Calculated properties

[ωB97M-V//ωB97X-D3(BJ)] the gas-phase dissociation ZnMe(Me-amd) → ZnMe + Me-amd, Me-amd: N,N'-dimethylacetamidinato (remark: not checked against measurements): bond dissociation energy (BDE) at 0 K = 3.66 eV
[ωB97M-V//ωB97X-D3(BJ)] cleavage of the SiH2–H2O bond in gas-phase SiH2(OH2) (remark: not checked against measurements): bond dissociation energy (BDE) at 0 K = 0.58 eV
[CCSD(T)//ωB97X-D3(BJ)] the gas-phase dissociation AlBr2 → AlBr + Br (remark: not checked against measurements): bond dissociation energy (BDE) at 0 K = 2.30 eV
[PBE0-D3(BJ)//ωB97X-D3(BJ)] gas-phase dissociation Sb2 → Sb + Sb, parent molecule: diantimony (remark: not checked against measurements): bond dissociation energy (BDE) at 0 K = 2.75 eV
[B2GP-PLYP-D3(BJ)//ωB97X-D3(BJ)] dissociation of gaseous Sb(SiH3) into Sb and SiH3 (remark: not checked against measurements): bond dissociation energy (BDE) at 0 K = 2.18 eV
[CCSD(T)//ωB97X-D3(BJ)] gas-phase dissociation Hdmae → NMe2 + CH2CH2OH, parent molecule: 2-dimethylaminoethanol (remark: not checked against measurements): bond dissociation energy (BDE) at 0 K = 3.45 eV
[B2GP-PLYP-D3(BJ)//ωB97X-D3(BJ)] gas-phase dissociation YCl3(OMe2) → YCl2(OMe2) + Cl (remark: not checked against measurements): bond dissociation energy (BDE) at 0 K = 5.66 eV
[B2GP-PLYP-D3(BJ)//ωB97X-D3(BJ)] gas-phase dissociation PH2Ph → PHPh + H (remark: not checked against measurements): bond dissociation energy (BDE) at 0 K = 3.23 eV
[r2SCAN-D4//ωB97X-D3(BJ)] gas-phase dissociation P(iPr)Cl2 → PCl2 + iPr (remark: not checked against measurements): bond dissociation energy (BDE) at 0 K = 2.47 eV
[PBE0-D3(BJ)//ωB97X-D3(BJ)] gas-phase dissociation CoCl2(PMe3) → CoCl(PMe3) + Cl (remark: not checked against measurements): bond dissociation energy (BDE) at 0 K = 3.65 eV
[PBE0-D3(BJ)//ωB97X-D3(BJ)] F atom loss from gaseous RuFCl2 to form RuCl2 (remark: not checked against measurements): bond dissociation energy (BDE) at 0 K = 3.27 eV
[CCSD(T)//ωB97X-D3(BJ)] F atom loss from gaseous CF3O to form COF2, parent molecule: trifluoromethoxy radical (remark: not checked against measurements): bond dissociation energy (BDE) at 0 K = 1.00 eV